First-principles data

PET-OMAD-S (machine-learned potential) run on SnTe₃ (P4/mmm, tetragonal) finished: mean atomic volume = 31.0 Å³ per atom